Simulation summary

| Crystal | Symmetry | Functional | Result |
|---|---|---|---|
| Ag2HgF5 | C2/c | r2SCAN | Fermi-level DOS projected onto Ag 4d orbitals (per eV per Ag atom) 0.29; Fermi-level DOS projected onto Hg 5d orbitals (per eV per Hg atom) 0.003; Fermi-level DOS projected onto F 2p orbitals (per eV per F atom) 0.053 |
| Ca3Pa2ZrN6 | C2/m | r2SCAN | heat of formation -1.7 eV per atom |
| Zr4NiRu | I422 | r2SCAN | electronic DOS at the Fermi energy 1.29 per eV per atom |
| NbNi₂Rh₆ | #12 | r2SCAN | Nb atomic magnetic moment μ(Nb) -0.08 Bohr magnetons; Ni atomic magnetic moment μ(Ni) 0.57 Bohr magnetons |